Computed values

| formula | symmetry | case | functional | computed band gap [eV] |
|---|---|---|---|---|
| Ca2 Rh3 Zn1 | R-3m, No. 166 | [0001] axis strained uniaxially by -1% | PBEsol+DMFT | 0.00 |
| Al1 Ir3 Pd3 Pt1 | C2/c, No. 15 | - | HSE06 | 0.00 |